Simulation summary

Formula & Space group & Functional & Remark & Net moment [μB/atom] \\
\hline
GeSb$_{6}$ & R$\bar{3}$m & r2SCAN+rVV10 & - & 0.00 \\
AlThF$_{7}$ & P2$_{1}$2$_{1}$2$_{1}$ & DFT-r2SCAN & - & 0.00 \\
AgMnO$_{4}$ & I4$_{1}$/a & DFT-r2SCAN & - & 0.00 \\
InAsO4 & P21/c & r2SCAN+rVV10 & - & 0.00 \\
V2RuPd & P4/nmm & DFT-r2SCAN & - & 0.00 \\
KW$_{2}$N$_{3}$ & P$\bar{6}$m2 & DFT-r2SCAN & - & 0.00 \\
VWO$_{5}$ & Pnma & DFT-r2SCAN & the magnetic order is undecided & 0.14 \\
NbWCo$_{2}$BC & Pmc2$_{1}$ & DFT-PBEsol & - & 0.00 \\
ordered CaYAsSe$_{0.5}$S$_{0.5}$ & I4/mmm & r2SCAN+rVV10 & - & 0.00 \\
In$_{2}$Se$_{3}$ & R3m & r2SCAN+rVV10 & - & 0.00 \\
ZrNi8Zn5Ga2Al2 & Amm2 & DFT-r2SCAN & the magnetic order is undecided & 0.05 \\
LaFeOsSi$_{2}$ & I$\bar{4}$m2 & DFT-r2SCAN & - & 0.00 \\
CoOs$_{3}$As$_{8}$ & C2/m & DFT-r2SCAN & the magnetic order is undecided & 0.08 \\
Ba$_{2}$Sr$_{2}$NiFeMo$_{2}$O$_{12}$ & R$\bar{3}$m & DFT-r2SCAN & - & 0.10 \\
Ga$_{2}$Ge$_{2}$O$_{7}$ & C2/c & DFT-r2SCAN & - & 0.00 \\
BaHgTe & P4/nmm & r2SCAN+rVV10 & - & 0.00 \\
Nb$_{2}$InB$_{3}$ & Cmcm & DFT-r2SCAN & - & 0.00 \\
Li2CdGeS4 & Pmn21 & r2SCAN+rVV10 & - & 0.00 \\
Ba$_{2}$As$_{2}$O$_{7}$ & C2/c & DFT-HSE06 & - & 0.00 \\
HgPtO$_{2}$ & P2$_{1}$/c & DFT-r2SCAN & - & 0.00 \\
Si$_{7}$C$_{6}$ & P$\bar{4}$m2 & DFT-r2SCAN & - & 0.00 \\
LiGaGeO$_{4}$ & I$\bar{4}$ & DFT-r2SCAN & - & 0.00 \\
Zr8O15H2 & Pmm2 & DFT-r2SCAN & - & 0.00 \\
Cs$_{4}$Zr$_{12}$C$_{9}$O$_{6}$ & P$\bar{3}$ & r2SCAN+rVV10 & - & 0.00 \\